LuCuO2 (space group R-3m), P = 1.5 GPa
functional: r2SCAN
volume: 14.4 Å^3/atom

hexagonal sodium carbonate, under biaxial strain of +4.5% in the (0001) plane, other dimensions fixed
functional: HSE06@PBE
computed lowest direct bandgap: 4.731 eV

Pt2MnGa (space group Fm-3m)
functional: PBEsol
magnetic moment: 1.02 μB per atom

TiSO5 (space group Pnma)
functional: HSEsol
computed energy gap: 3.58 eV

InGaPAs (space group P3m1)
functional: HSE06
computed lowest direct bandgap: 0.886 eV

Mo3FeN4 (space group P2/m), +1.5% uniaxial strain along [010]
functional: PBE
length of lattice vector a: 4.919 Å
b-axis lattice constant: 2.887 Å
c: 5.571 Å
theoretical density: 8.390 g/cc
mean nearest-neighbour (NN) spacing: 2.129 Å
smallest first-neighbour distance of nitrogen: 2.117 Å

Ca2BiTaO6 (space group I4/m)
functional: LDA
theoretical density: 6.904 g/cc
mean nearest-neighbour (NN) spacing: 2.094 Å
length of lattice vector a: 5.707 Å
c: 8.360 Å
avg. NN distance at the Ca site (4 neighbors): 2.463 Å

ZrPdSn (space group F-43m), (111)-plane biaxial strain: +0.75%
functional: MACE-MPA-0 (machine-learned potential)
lowest Γ-point phonon frequency excluding acoustic modes (imaginary reported as negative): 161.7 1/cm

Tm2Os2FeSi10 (space group P4/mbm)
functional: PBE
volume: 15.6 Å^3/atom

lead zirconate (space group P4mm), same cell size and shape as PbTiO3
functional: PBEsol
lowest Γ-point phonon frequency excluding acoustic modes (imaginary reported as negative): 66.20 1/cm
average ε∞: 6.663
directionally averaged long-wavelength refractive index: 2.581
birefringence Δn (ne − no): -0.092
experimental value: unstrained PbZrO3 (Pbam): electronic permittivity = 4.8, refractive index = 2.16 (at 589 nm, least principal value)

TaNbCN (space group P4/mmm), ε = +4.5% along [001], all other strain components zero
functional: r2SCAN
mean nearest-neighbour (NN) spacing: 2.218 Å
smallest first-neighbour distance of niobium: 2.218 Å
longest Nb–neighbour distance in the first coordination sphere: 2.324 Å

ScInGa2O6 (space group P-3m1)
functional: HSEsol
computed lowest direct bandgap: 3.918 eV

Mn2RhCoGe2 (space group P-6m2)
functional: optB88-vdW
DOS within ~0.2 eV of EF: 0.700 states/eV per atom
spin polarization near the Fermi level: -11.09 %
maximum site-projected spin moment: 2.723 Bohr magnetons

AgCu3O2 (space group R-3m)
functional: r²SCAN+rVV10
heat of formation: -0.43 eV atom⁻¹

tin selenide, free-standing 2D crystal
functional: HSE06@PBE
computed lowest direct bandgap: 1.179 eV

ZnMnPO5 (space group C2/c)
functional: PBE+U
heat of formation: -2.29 eV atom⁻¹

HfWTi2O8 (space group Pm), (001)-plane biaxial strain: +1%
functional: PBEsol
strain energy Es: 1.770 meV per atom
direction-averaged in-plane stress σip (positive for tension): 2.794 GPa

TaNbAsP (space group Pc), under biaxial strain of +1.6% in the (010) plane, other dimensions fixed
functional: MACE-MPA-0 (machine-learned potential)
strain energy Es: 11.88 meV per atom
direction-averaged in-plane stress σip (positive for tension): 6.773 GPa

LiAlSn2O6 (space group R3), (0001)-plane biaxial strain: +1.2%
functional: PBEsol
length of lattice vector a: 5.257 Å
c: 13.51 Å
theoretical density: 5.658 g/cc
mean nearest-neighbour (NN) spacing: 1.979 Å
smallest first-neighbour distance of lithium: 2.054 Å
longest Li–neighbour distance in the first coordination sphere: 2.054 Å

GaAl7P8 (space group R3m)
functional: PBEsol
electron band mass: 0.33 mₑ

TaN (space group P63mc)
functional: PBE
theoretical density: 12.33 g/cc
mean nearest-neighbour (NN) spacing: 1.977 Å
length of lattice vector a: 3.152 Å
c: 6.103 Å
avg. NN distance at the Ta site (4 neighbors): 2.079 Å
experimental value: TaN (ε, hexagonal, P-62m): density = 14.3 g/cm³

NbO2 (space group P42/mnm), on the lattice of RuO2
functional: LDA
remark: without LO-TO splitting
ω_max(Γ): 835 1/cm

W3MoGeSi7 (space group Imm2)
functional: PBE
DOS within ~0.4 eV of EF: 0.136 states/eV per atom

Ba2ScTaO6 (space group P4/mmm), ordered P4/mmm structure with 67% unlike-atom pairs
functional: SCAN
remark: doubtful: it includes the strain energy of another functional's geometry
heat of formation: -3.53 eV atom⁻¹